## HfTi3CN3 (R3m)
r2SCAN results
average volume per atom: 10.2 Å3/atom

## Cu2WTe4 (I-42m)
DD-r2SCANH with spin-orbit coupling results
calculated band gap: 1.02 eV